Formula  Space group  Case  Functional  Remark  Result
FePtNi6  No. 25  -1% biaxial strain in the (001) plane  PBE  -  volume 12 Å³ per atom
Li2Pb2Mg2O5  No. 164  -  PBE  without LO-TO splitting  highest phonon wavenumber at q = 0 (without LO–TO splitting) 584 cm⁻¹
Al5BN6  R3  +0.5% biaxial strain in the (0001) plane  PBEsol  -  computed direct gap E_g,dir 4.234 eV
YAlN2  No. 166  -  PET-OMAD-S (machine-learned potential)  -  enthalpy of formation -1.4 eV/atom
Sc4In2AlN7  No. 160  -  PBE  -  enthalpy of formation -1.1 eV/atom
L12 Pt3In  -  -  PBEsol  without LO-TO splitting  highest phonon wavenumber at q = 0 (without LO–TO splitting) 187 cm⁻¹
MgMnPt4  No. 140  -  PBE  -  net spin moment 0.0 Bohr magnetons per atom
Zn2SSe  No. 160  -  PBEsol  -  computed direct gap E_g,dir 1.431 eV
WReSe4  P-6m2  -  r2SCAN  -  net spin moment 0.2 Bohr magnetons per atom
L12 NbCo3  -  -2% biaxial strain in the (001) plane  PBE  -  lowest optical phonon frequency at Γ (imaginary shown as negative) 177.3 cm⁻¹
Cr2WHfN4  No. 156  -1% biaxial strain in the (0001) plane  PBEsol  doubtful  computed band gap 0.0 eV
HfZrO4  P21/m  -1% biaxial strain in the (001) plane  PBEsol  -  lattice parameter a 5.102 Å; b-axis lattice constant 3.535 Å; cell parameter along the c axis 7.194 Å; density 8.543 g/cm3; mean nearest-neighbor separation 2.065 Å; d_min(Hf–first shell) 2.055 Å
Lu2CdS4  No. 227  +1.6% biaxial strain in the (001) plane  MACE-MPA-0 (machine-learned potential)  -  ΔE vs. the undeformed cell 2.857 meV/atom; average of the two in-plane principal stresses (tension taken as positive) 1.165 GPa
ZrHfNbN3  No. 44  -  MACE-MPA-0 (machine-learned potential)  -  volume 12 Å³ per atom
alpha-Ga2O3  R-3c  -2% uniaxial strain along [0001]  PBEsol  -  directional harmonic mean hole mass ⟨1/m_h*⟩⁻¹ 1.477 mₑ; ΔE vs. the undeformed cell 3.596 meV/atom; uniaxial stress (tension positive) -5.671 GPa
ZrTaGe2  No. 47  -  PBE  without LO-TO splitting  highest phonon wavenumber at q = 0 (without LO–TO splitting) 282 cm⁻¹
PrTiO3  No. 167  -2% biaxial strain in the (0001) plane  PBE  -  computed band gap 0.0 eV
TiCo6Si6  No. 191  -  PBE  doubtful: it includes the strain energy of another functional's geometry  enthalpy of formation -0.5 eV/atom
Ge5Si  No. 44  -3% uniaxial strain along [100]  PET-MAD-S 1.6 (machine-learned potential)  without LO-TO splitting  highest phonon wavenumber at q = 0 (without LO–TO splitting) 395 cm⁻¹
AlGaO3  No. 161  -  PBEsol  -  bulk elastic modulus 229 GPa
NiAs-type MnSe  No. 194  +1% uniaxial strain along [1-100]  LDA  -  net spin moment 0.0 Bohr magnetons per atom
InAl2P2As  No. 119  -  GFN1-xTB (tight binding)  without LO-TO splitting  highest phonon wavenumber at q = 0 (without LO–TO splitting) 389 cm⁻¹
Ti2SiGe  P2/m  +3% biaxial strain in the (001) plane, other dimensions held  PBEsol  without LO-TO splitting  highest phonon wavenumber at q = 0 (without LO–TO splitting) 313 cm⁻¹
TiVO4  -  sheet, +1.5% uniaxial strain in its plane, at right angles to a shortest lattice vector, other dimensions held  PBEsol  -  density of states within about 0.2 eV of the Fermi energy 0.535 states/eV per atom; spin polarization near E_F 99.80 %; highest spin magnetic moment among all atomic sites 0.944 Bohr magnetons; ΔE vs. the undeformed cell 2.282 meV/atom; uniaxial stress (tension positive) 2.174 N/m